compound	symmetry	case	functional	calculated energy gap [eV]
V4C3	R-3m	(10-11) surface, 7.5 Å film	r2SCAN+D3(BJ)-ATM	0.0